Computed values

A defect pair of O on the Se site and O on the Se site (O(Se)–O(Se)) in 2H-WSe2 [P6_3/mmc] (2H stacking, cell parameters taken from experiment, defect charge 0) was studied in r2SCAN meta-GGA (remark: such values missed their lab check, which had only other elements), where its W 4f binding-energy shift from the defect-free crystal in the initial-state approximation (average of 3 atoms 1.7 Å from the defect center) equals 0.53 eV, its Se 3d binding-energy shift from the defect-free crystal in the initial-state approximation (average of 11 atoms 3.6 Å from the defect center) equals 0.03 eV, its W 4f binding-energy shift from the defect-free crystal in the initial-state approximation (average of 3 atoms 3.8 Å from the defect center) equals 0.05 eV and its initial-state W 4f core-level shift ΔEB with respect to the perfect crystal for the atom at 5.0 Å from the defect centre equals 0.04 eV.